| formula | space group | system | functional | result |
|---|---|---|---|---|
| Nb2SrKO6 | P4/mmm, No. 123 | - | r2SCAN meta-GGA | volume 13 Å³ per atom |
| Al3PtZr2 | P3m1, No. 156 | at the lattice parameters of Ti2PtAl3 | vdW-DF-cx | calculated band gap 0.0 eV |